- an isolated pair of neutral B and As atoms, lowest electronic state found, relative to the separate atoms: scalar-relativistic r²SCAN (remark: not checked against measurements) E_int at R = 0.8 Å 73.52 eV, E_int at R = 0.9 Å 46.55 eV, E_int at R = 1 Å 29.12 eV, E_int at R = 1.1 Å 17.37 eV, E_int at R = 1.2 Å 9.434 eV, E_int at R = 1.3 Å 4.218 eV
- isolated neutral Ne–Os diatomic system, lowest electronic state found, relative to the separate atoms: scalar-relativistic r²SCAN (remark: not checked against measurements; lacks spin-orbit coupling, which matters here) E_int at R = 2.6 Å 0.110 eV, E_int at R = 2.8 Å 0.043 eV, E_int at R = 3 Å 0.010 eV
- isolated neutral Ne–Cd diatomic system, lowest electronic state found, relative to the separate atoms: scalar-relativistic LDA (remark: not checked against measurements) E_int at R = 1.8 Å 2.565 eV, E_int at R = 2 Å 1.160 eV, E_int at R = 2.2 Å 0.523 eV, E_int at R = 2.4 Å 0.222 eV, E_int at R = 2.6 Å 0.078 eV, E_int at R = 2.8 Å 0.011 eV
- an isolated pair of neutral Co and Ni atoms, lowest electronic state found, relative to the separate atoms: scalar-relativistic MP2 (remark: not checked against measurements) E_int at R = 1.8 Å -1.299 eV, E_int at R = 2 Å -1.383 eV
- isolated neutral Cs–Re diatomic system, lowest electronic state found, relative to the separate atoms: scalar-relativistic MP2 (remark: not checked against measurements; lacks spin-orbit coupling, which matters here) E_int at R = 2.4 Å 1.454 eV, E_int at R = 2.6 Å 1.040 eV
- isolated neutral Na–Pb diatomic system, lowest electronic state found, relative to the separate atoms: scalar-relativistic PBE0 (remark: not checked against measurements; lacks spin-orbit coupling, which matters here) E_int at R = 1.5 Å 15.55 eV, E_int at R = 1.6 Å 10.69 eV, E_int at R = 1.8 Å 4.938 eV, E_int at R = 2 Å 1.961 eV, E_int at R = 2.2 Å 0.367 eV, E_int at R = 2.4 Å -0.471 eV
- isolated neutral Sb–Xe diatomic system, lowest electronic state found, relative to the separate atoms: scalar-relativistic PBE0 (remark: not checked against measurements) E_int at R = 2.4 Å 2.677 eV, E_int at R = 2.6 Å 1.728 eV, E_int at R = 2.8 Å 1.285 eV, E_int at R = 3 Å 0.716 eV, E_int at R = 3.25 Å 0.335 eV, E_int at R = 3.5 Å 0.149 eV
- isolated neutral He–Cd diatomic system, lowest electronic state found, relative to the separate atoms: scalar-relativistic CCSD(T) (remark: not checked against measurements) E_int at R = 0.3 Å 847.9 eV, E_int at R = 0.35 Å 585.2 eV, E_int at R = 0.4 Å 412.2 eV, E_int at R = 0.45 Å 296.9 eV, E_int at R = 0.5 Å 218.9 eV, E_int at R = 0.6 Å 126.9 eV
- isolated neutral Li–Ru diatomic system, lowest electronic state found, relative to the separate atoms: scalar-relativistic r²SCAN (remark: not checked against measurements) E_int at R = 0.8 Å 61.21 eV, E_int at R = 0.9 Å 37.35 eV, E_int at R = 1 Å 22.69 eV, E_int at R = 1.1 Å 13.80 eV, E_int at R = 1.2 Å 8.497 eV, E_int at R = 1.3 Å 5.363 eV
- isolated neutral Na–Re diatomic system, lowest electronic state found, relative to the separate atoms: scalar-relativistic MP2 (remark: not checked against measurements) E_int at R = 0.7 Å 374.9 eV, E_int at R = 0.8 Å 230.2 eV
- isolated neutral Xe–W diatomic system, lowest electronic state found, relative to the separate atoms: scalar-relativistic ωB97M-V (remark: not checked against measurements; lacks spin-orbit coupling, which matters here) E_int at R = 2 Å 6.310 eV, E_int at R = 2.2 Å 2.846 eV, E_int at R = 2.4 Å 1.319 eV, E_int at R = 2.6 Å 0.672 eV, E_int at R = 2.8 Å 0.299 eV, E_int at R = 3 Å 0.133 eV
- isolated neutral Rh–La diatomic system, lowest electronic state found, relative to the separate atoms: scalar-relativistic r²SCAN (remark: not checked against measurements) E_int at R = 0.35 Å 9251.7 eV, E_int at R = 0.4 Å 6414.4 eV, E_int at R = 0.45 Å 4624.0 eV, E_int at R = 0.5 Å 3408.6 eV, E_int at R = 0.6 Å 1902.8 eV, E_int at R = 0.7 Å 1095.9 eV
- isolated neutral K–Ag diatomic system, lowest electronic state found, relative to the separate atoms: scalar-relativistic r²SCAN (remark: not checked against measurements) E_int at R = 1.2 Å 53.95 eV, E_int at R = 1.3 Å 35.80 eV, E_int at R = 1.4 Å 23.68 eV, E_int at R = 1.5 Å 15.57 eV, E_int at R = 1.6 Å 10.16 eV, E_int at R = 1.8 Å 4.084 eV
- an isolated pair of neutral I and Xe atoms, lowest electronic state found, relative to the separate atoms: scalar-relativistic LDA (remark: not checked against measurements) E_int at R = 2.4 Å 2.157 eV, E_int at R = 2.6 Å 0.725 eV, E_int at R = 2.8 Å 0.054 eV, E_int at R = 3 Å -0.221 eV, E_int at R = 3.25 Å -0.299 eV, E_int at R = 3.5 Å -0.262 eV
- isolated neutral Li–Ag diatomic system, lowest electronic state found, relative to the separate atoms: scalar-relativistic LDA (remark: not checked against measurements) E_int at R = 1.4 Å 2.952 eV, E_int at R = 1.5 Å 1.212 eV, E_int at R = 1.6 Å 0.014 eV, E_int at R = 1.8 Å -1.396 eV, E_int at R = 2 Å -2.046 eV
- isolated neutral Rh–Au diatomic system, lowest electronic state found, relative to the separate atoms: scalar-relativistic r²SCAN (remark: not checked against measurements) E_int at R = 0.4 Å 7984.4 eV, E_int at R = 0.45 Å 5546.7 eV, E_int at R = 0.5 Å 3959.5 eV, E_int at R = 0.6 Å 2170.4 eV, E_int at R = 0.7 Å 1250.0 eV, E_int at R = 0.8 Å 730.2 eV